Calculated properties

Formula  Space group  Theory  Electronic dielectric constant
InI7  P-1  r2SCAN  6.62